formula; system; functional; remark; result
CO2(ads) → CO(ads) + O(ads) on Ru(10-15) with a preadsorbed CO density of 8.9 nm⁻²; 1.35 nm² of surface per periodic cell; rev-vdW-DF2; "this method missed its lab check on clean surfaces' barriers; the layer rearranges into a higher form than its reference, and a lower one may exist; the search may have missed a lower arrangement of the layer"; "reaction barrier measured from the adsorbed reactant 0.71 eV; reverse barrier referenced to the products adsorbed separately 1.15 eV; TS energy shift, covered minus clean surface, gas-referenced 0.94 eV"
H transfer from EtCp* to the Ir(100) surface to form cyclo[C(CH2CH2)CHCHCHCH]* and H*; -; RPBE//rev-vdW-DF2; -; reaction barrier measured from the adsorbed reactant 0.78 eV